diamond (carbon), vacancy–O complex (V_C–O_C), charge +1, spin 1/2, about Cs symmetry, nucleus: C with 3 C at 1.49 to 1.51 Å, 2.66 Å from the atom with the most spin by HSE06 (remark: may be spin-contaminated) => ¹³C hyperfine A-tensor eigenvalue closest to zero -86.7 MHz, principal ¹³C hyperfine coupling constant of intermediate magnitude -87.5 MHz, principal ¹³C hyperfine coupling constant of largest magnitude -217 MHz, core contribution to A_iso(¹³C) 50.3 MHz